With r2SCAN+rVV10, we obtain for a short-circuited Mo(110)/Hf0.5Zr0.5O2(001)/Mo(110) capacitor with a polar Pca2_1 film (8 cation planes thick, ordered alloy, bcc Mo strained to fit the film, abrupt single-domain model, polarization counted from cubic fluorite, with 1/6 O added for each outermost cation at its top interface, polarized toward the top interface, at the interface that the polarization points away from) (remark: not checked against measurements) a N_contacts/A for O(film)–Mo(electrode) of 18.9 per nm², a d_min(O_film–Mo_electrode) of 2.06 Å, a ⟨d⟩ of O(film)–Mo(electrode) contacts of 2.19 Å, a N_contacts/A for Hf(film)–Mo(electrode) of 12.6 per nm², a d_min(Hf_film–Mo_electrode) of 2.94 Å and a ⟨d⟩ of Hf(film)–Mo(electrode) contacts of 3.41 Å.